RbIr2Si2 (I4/mmm) / r2SCAN / net magnetic moment μ: 0.0 Bohr magnetons per atom
U2N2Te (I4/mmm) / PBE / net magnetic moment μ: 0.8 Bohr magnetons per atom
ordered Cs1.5Li0.5NiO2 (I4/mmm) / r2SCAN / formation energy from the elements: -1.2 eV/atom
Mg4TiSi3O12 (P1) / HSE06 / formation energy from the elements: -2.9 eV/atom